{"compound": "Y on the Hf sublattice at the 180° domain boundary on (110) in polar orthorhombic HfO2 (Pca2_1, No. 29)", "system": "with the tetragonal pattern reversed and the polar layers in register, charge -1, defect at (0, 0, 0) of the non-polar parent's cell, one defect per 73 Å² of wall, wall moving with oxygen crossing the cation plane", "method": "HSE06 on r2SCAN+rVV10 geometries", "remark": "not checked against measurements; depends on the cell's width; uncorrected for its images' field, which can attract the wall", "overall activation energy for the domain wall to cross the defect, easier direction [eV]": 0.389, "highest overall energy barrier for domain-wall motion past the defect in the harder direction [eV]": 0.438}
{"compound": "Si–N bond cleavage in Si(NH2)F2-NHSiH3 (silicon nitride cluster model) via acid hydrolysis with aqueous H3O⁺", "system": "3 further explicit waters, etchant at 1 mol/L, associative path", "method": "PBE0-D3(BJ)/SMD//B3LYP-D4", "remark": "this method missed its lab check; probably overstates the barrier, as another protonated group would leave first; ωB97M-V's Si-N barriers are far below those from measured etch rates", "Gibbs free energy of activation ΔG‡ at 25 °C for the greatest climb from the reactants or any previously reached minimum [kJ/mol]": 41.7, "lg(k/s⁻¹) per bond from Eyring theory at 25 °C and c(etchant) = 1 mol/L": 5.5}
{"compound": "2×1-reconstructed clean Si(001) surface at −3.0% biaxial in-plane strain", "system": "reaction Ge (adatom) + Si (top layer) → Ge (top layer) + Si (adatom) (an adatom's exchange into the top layer), 2.22 nm² cell", "method": "r2SCAN+rVV10", "remark": "a structure isn't fully relaxed; its electronic state is in doubt", "E_ZPE(TS) − E_ZPE(initial state) [eV]": -0.03}
{"compound": "adsorbed BHCl2 on Rh(211)", "method": "r2SCAN+rVV10//rev-vdW-DF2", "remark": "the same calculation in rev-vdW-DF2 missed its lab check on binding energies; some starts fell apart, so it may be short-lived; the slab's lower magnetic state isn't used", "adsorption Gibbs free energy ΔG_ads(T, p) at T = 200 °C and p = 10 Pa, harmonic approximation [eV]": -1.18, "adsorption Gibbs free energy ΔG_ads(T, p) at T = 300 °C and p = 10 Pa, harmonic approximation [eV]": -0.93, "adsorption Gibbs free energy ΔG_ads(T, p) at T = 400 °C and p = 10 Pa, harmonic approximation [eV]": -0.67}
{"compound": "SiOCH model surface of methylated a-SiO2 (2.8 Si-CH3/nm², 1.4 OH/nm²)", "system": "reaction [C2H2O2]H* + RuO4 → [C2H2O2]ORuO2(OH)* at a full inhibitor layer of acetic acid (bound by AcOH + OH* → C2H3O2* + H2O; 0.7 per nm²), 1.45 nm² cell, gas at 10 Pa", "method": "transition-state theory on HSE06-D3(BJ)//r2SCAN+rVV10", "remark": "not checked against measurements; its electronic state is in doubt; one patch of a glass that a learned potential made; the slab may have a lower form; with estimated vibrations", "log10[k(250 °C)/s⁻¹] for the adsorbed precursor state reacting": -1.2}
{"compound": "rutile TiO2 with 1 Sc for Ti and 1 Ta for Ti in 8 formula units", "system": "lowest arrangement found, stress-free, space group Cm, the ideal rutile cell's axes a ≤ b", "method": "r2SCAN+rVV10", "remark": "this method missed its lab check; functionals give different space groups; the cell is polar, so this may be a frozen ferroelectric's response; undoped rutile TiO2 comes out much too soft", "soft TO mode frequency for E ∥ a [cm-1]": 24, "soft-mode wavenumber along b [cm-1]": 24, "soft-mode frequency along the c axis [cm-1]": 100, "relative contribution of the soft mode to the lattice dielectric constant along a": 0.71, "fraction of the b-axis ionic permittivity due to the soft mode": 0.71, "soft-mode fraction of the ionic dielectric constant along c": 0.34}
{"compound": "the gas-phase ion-pair formation e⁻ + pyrrolidine → NC4H8⁺ (rearranged) + H⁻ + e⁻", "method": "ωB97M-V//ωB97X-D3(BJ)", "remark": "not checked against measurements", "0 K thermochemical limit for the reaction [eV]": 8.26}
{"compound": "InGaZnO4 quenched into the amorphous state at 270 K ps⁻¹", "system": "O atom (bonded to 1 In, 2 Ga and 1 Zn at 1.88 to 2.28 Å), defect-free, quenched sample 6", "method": "LAK on r2SCAN geometries", "remark": "such values missed their lab check; a learned potential made the glass", "electric quadrupole coupling constant C_Q of the O-17 nucleus [MHz]": 3.33}
{"compound": "shorted ferroelectric capacitor with P4mm BaTiO3(001) meeting the terminal Rh plane of RhAl(001) at both interfaces", "system": "17 cation planes thick, ending in TiO2, CsCl-type RhAl strained to fit the film, abrupt single-domain model, planes counted from the interface that the polarization points away from", "method": "r2SCAN+rVV10", "remark": "not checked against measurements; the electrode is strained by up to 5.7%", "average cation charge from Bader analysis in cation layer 7 [e]": 2.30, "average cation charge from Bader analysis in cation layer 8 [e]": 1.56, "average cation charge from Bader analysis in cation layer 9 [e]": 2.29, "average cation charge from Bader analysis in cation layer 10 [e]": 1.56, "average cation charge from Bader analysis in cation layer 11 [e]": 2.29, "average cation charge from Bader analysis in cation layer 12 [e]": 1.56}
{"compound": "Al2O3 film on a cation-terminated (001) In0.5Ga0.5As substrate", "system": "O vacancy (charge +2; 5.8 Å into the amorphous Al2O3 from the interface; nearest its centre are Al at 2.1 Å, O at 2.5 Å and O at 2.5 Å) in a stack", "method": "PBEsol on HSE06 geometries", "remark": "atoms' shifts narrowly missed their lab check; one small model of the interface; the alloy is an ordered stand-in; atoms move off their sites", "initial-state Al 2p XPS shift produced by the defect at a single atomic site 2.1 Å from its center [eV]": 0.63, "defect-induced O 1s core-level binding energy shift (initial-state approximation, single atom at 2.5 Å from the defect centre, lower-valued of 2 groups there) [eV]": -0.72, "defect-induced O 1s BE shift without final-state effects (one atom 2.5 Å from the defect center, higher signed value of the 2 site types there) [eV]": 0.98, "initial-state Al 2p XPS shift produced by the defect at a single atomic site 2.5 Å from its center [eV]": 0.69, "initial-state O 1s XPS shift produced by the defect at a single atomic site 2.6 Å from its center [eV]": 1.32, "initial-state O 1s XPS shift produced by the defect at a single atomic site 2.7 Å from its center [eV]": 0.74}
{"compound": "BO* → B* + O* on W(110)", "method": "RPBE//rev-vdW-DF2", "remark": "not checked against measurements", "reaction energy at infinite separation of the adsorbed species [eV]": -0.37}
{"compound": "pair of neutral Se and Mo atoms in vacuum", "system": "lowest electronic state found, relative to the separate atoms", "method": "scalar-relativistic r2SCAN", "remark": "not checked against measurements", "V(r = 0.7 Å) [eV]": 671.1, "V(r = 0.8 Å) [eV]": 413.7, "V(r = 0.9 Å) [eV]": 264.3, "V(r = 1 Å) [eV]": 170.7, "V(r = 1.1 Å) [eV]": 110.5, "V(r = 1.2 Å) [eV]": 71.70}
{"compound": "NiSi", "space_group": "Pnma", "system": "B migration by the interstitial mechanism, at the highest saddle for diffusion in three dimensions, B next to 2 Ni and 2 Si", "method": "r2SCAN", "remark": "rough, from a coarse k-mesh", "relaxation volume ΔV_rel [Å^3]": 11.6}
{"compound": "Mo(NH2)(HI)I* → Mo(NH2)I* + HI* on the Mo/N-terminated β-Mo2N(001) surface", "method": "rev-vdW-DF2", "Mo–I distance in the transition state, breaking bond [Å]": 3.38, "TS imaginary mode frequency with a frozen slab (absolute value) [cm-1]": 34, "q_Bader(ads) at the TS [e]": -0.51, "zero-point vibrational energy correction to the forward reaction barrier [eV]": -0.02}
{"compound": "Si", "system": "substitutional Zn complexed with substitutional Ge, charge 0, spin 1, about Cs symmetry, nucleus: Ge with 3 Si at 2.37 to 2.40 Å and 1 Zn at 2.50 Å, part of the defect and with the most spin", "method": "HSE06", "remark": "the ground state is unsure; the isotropic part lacks core polarization", "⁷³Ge hyperfine principal value A_1 (ordered by increasing magnitude) [MHz]": -9.86, "⁷³Ge hyperfine principal value A_2 (ordered by magnitude) [MHz]": -10.5, "largest-magnitude principal value of the ⁷³Ge hyperfine tensor [MHz]": -32.9}
{"compound": "rearranged, initially bare monoclinic HfO2(001) surface at an adsorbed HCl coverage of 8.5 nm⁻²", "system": "removal of one surface atom as H2O(g), 1.05 nm² cell", "method": "r2SCAN+rVV10", "remark": "not checked against measurements; a rebuilt layer, which a real surface needn't reach; an upper bound", "ΔE_rem (minimum over sites found, any ligands supplied by the surface) [eV]": 2.44}